Simulation summary

HgZnSn2P4 (I-42m), temperature: 300 | r2SCAN+rVV10 | LTC in the direction of easiest heat flow at room temperature from the phonon Boltzmann equation at the r2SCAN level 9.75 W/(m·K) | mean κ_lat at room temperature with no phonon–isotope scattering (r2SCAN phonon BTE) 9.66 W/(m·K) | proportion of heat-carrying phonon scattering due to four-phonon interactions in an r2SCAN BTE calculation at room temperature 21.8 % | MFP below which phonons contribute 50% of κ_lat at room temperature (r²SCAN, BTE) 72.6 nm | κph,a (300 K, r2SCAN BTE) 9.75 W/(m·K) | κ_lat,b (300 K, BTE, r2SCAN) 9.75 W/(m·K)
SrY5P2S4 (P-3m1) | r2SCAN, for the best-conducting or the mean polarisation | energy of the lowest-lying plasmon mode for the most conducting or the mean polarization 1.94 eV
MgGaAlGeAs4 (I-4) | r2SCANh | εs 11
Zr3Te2I6(0001) surface (P-3m1) | r2SCAN+rVV10 | γ_surf 0.1 J/m2
La2Bi2Ti3O12 (Aea2), (111) surface | r²SCAN | γ_surf 1.1 J/m2
Hf2CN (P4/mmm), (110) surface | r²SCAN | γ_surf 1.7 J/m2
HgBe4Te2Se2 (P3m1) | HSE06 | computed band gap 1.1 eV
HgGaAsBr2 (Fddd) | HSE06 | computed band gap 2.3 eV